| Formula | Case | Method | Remark | Result |
|---|---|---|---|---|
| amorphous In-Ga-Zn oxide (In:Ga:Zn = 1:4:1) | Zn atom (neighbours O at 1.92, 1.98, 2.02 and 2.04 Å; nearest metal Ga at 2.89 Å; 4.64 Å from the defect) at an O vacancy holding two H (charge +1; as H2; the missing O was bonded to 3 Ga; nearest metals Ga at 1.9 Å, Ga at 2.4 Å, Ga at 2.8 Å, Ga at 3.0 Å and Ga at 3.2 Å) | HSE06 on r2SCAN geometries | not checked against measurements; a learned potential made the glass; the isotropic part lacks core polarization; this form is never the stable one in HSE06 | A_iso(⁶⁷Zn) 8.2 MHz; smallest-magnitude principal value of the ⁶⁷Zn hyperfine tensor 7.8 MHz; principal value of A(⁶⁷Zn) with the second-largest magnitude 8.0 MHz; principal ⁶⁷Zn hyperfine coupling constant of largest magnitude 8.8 MHz |
| atomic O adsorbed on Al-terminated RuAl(100) precovered with 20.5 O per nm² | surface cell area 1.07 nm² | RPBE//rev-vdW-DF2 | the same calculation in rev-vdW-DF2 missed its lab check on clean surfaces; the surface itself rearranges; an adsorbed state may be short-lived; the layer has a lower arrangement that the search missed; may include a further rebuilding of the surface | formation energy referenced to gas-phase H2O and H2 -0.66 eV; adsorption energy relative to that on the clean surface (positive = destabilized) 0.16 eV |
| amorphous InGaZnO4 with a low mass density of 5.24 g cm⁻³ | O atom (neighbours Ga at 1.81 Å (which has 4 O), Zn at 1.99 Å (4 O), Zn at 2.05 Å (4 O), Zn at 2.06 Å (3 O); 2.8 Å from the defect) at an O vacancy holding one H (charge +1; as H on metal; the missing O was bonded to 1 Ga and 2 Zn; nearest metals Ga at 1.9 Å, Zn at 2.1 Å, Zn at 2.2 Å, Zn at 3.0 Å and Ga at 3.0 Å) | LAK on r2SCAN geometries | such values missed their lab check; a learned potential made the glass; includes a lasting rearrangement of the glass | ¹⁷O quadrupole coupling C_Q (eQV_zz/h) -2.60 MHz; quadrupolar asymmetry parameter ηQ 0.78 |
| amorphous indium gallium zinc oxide with an atomic ratio of In:Ga:Zn = 3:1:1 | O atom (bonded to 1 In, 1 Ga and 1 Zn; to 2 In, 1 Ga and 1 Zn without the defect; 2.60 Å from the defect) at an O vacancy holding one H (charge +1; as H on metal; the missing O was bonded to 2 In and 2 Zn; nearest metals Zn at 1.8 Å, In at 2.2 Å, Zn at 2.6 Å, In at 3.1 Å and Ga at 3.1 Å) | DFT-r2SCAN | not checked against measurements; a learned potential made the glass; without the cell's charged background, about 0.2 eV higher per unit of positive charge; with the core hole its sign may differ | initial-state contribution to the O 1s binding energy shift from the average over O atoms in the defect-free film 0.07 eV; initial-state contribution to the O 1s binding energy shift, referenced to the same atom with no defect present -0.06 eV |
| polar o-phase (Pca21) HfO2 (100) film with 6 layers of metal ions and vacuum on both sides | c as polar axis, peroxo groups on both surfaces from 2 additional O per 25 Å² on each | r2SCAN+rVV10 | not checked against measurements | mean interplanar spacing of cation planes 1 and 2 over both film surfaces, indexed from each surface inwards 2.622 Å; mean interplanar spacing of cation planes 2 and 3 over both film surfaces, indexed from each surface inwards 2.627 Å; mean interplanar spacing of cation planes 3 and 4 over both film surfaces, indexed from each surface inwards 2.621 Å |
| Ca-Si co-doped wurtzite Al0.67Sc0.33N with 8.33% Ca and 8.33% Si on the cation sites | 0 GPa, Al24Sc16Si4Ca4N48 quasirandom supercell, single configuration, one polar domain | DFT (LDA) | the same calculation in r2SCAN+rVV10 missed its lab check | piezoelectric coefficient d33 41.5 pm/V; piezoelectric coefficient d31 -14.8 pm/V; piezoelectric coefficient d15 -3.0 pm/V; effective d33,f of a film clamped by its substrate, along c 17.62 pm/V |
| two-atom system of uncharged Ti and Zr in free space | lowest-energy electronic solution found, classical scattering integral over the repulsive part of the pair potential, Ti impact on Zr at rest, energy as E_lab | scalar-relativistic r2SCAN | not checked against measurements | cross-section for nuclear stopping at an energy of 152 eV 266 eV Å²; cross-section for nuclear stopping at an energy of 457 eV 502 eV Å²; cross-section for nuclear stopping at an energy of 1525 eV 901 eV Å²; cross-section for nuclear stopping at an energy of 4574 eV 1340 eV Å² |
| a 5-layer stack of BN in Ab Ba Cb Ba Ab stacking | sites lettered from the bottom, anions in capitals | HSE06 on r2SCAN+rVV10 geometries | not checked against measurements | mean on-site electrostatic potential of layer 2 with respect to that of layer 1 (layers labeled from the bottom) 19.0 mV; mean on-site electrostatic potential of layer 3 with respect to that of layer 2 (layers labeled from the bottom) -112.3 mV; mean on-site electrostatic potential of layer 4 with respect to that of layer 3 (layers labeled from the bottom) 112.3 mV; mean on-site electrostatic potential of layer 5 with respect to that of layer 4 (layers labeled from the bottom) -19.0 mV |